Computed values

compound & space group & system & theory & remark & surface energy γ [J/m²] \\
\hline
(001) GeK$_2$MgSe$_4$ surface & I$\bar{4}$2m & film thickness 10.0 Å & HSE06 & - & 0.76 \\
(11$\bar{2}$0) AuLuSi surface & P$\bar{6}$m2 & film thickness 8.5 Å & PBEsol & - & 1.62 \\
(110) AuNiSn$_6$ surface & C2/m & film thickness 9.9 Å & HSEsol & doubtful: it includes the strain energy of another functional's geometry & 0.65 \\
Ir2Co2NiAl5 & P2/m & (110) surface, 5.3 Å film & PBEsol & - & 2.76 \\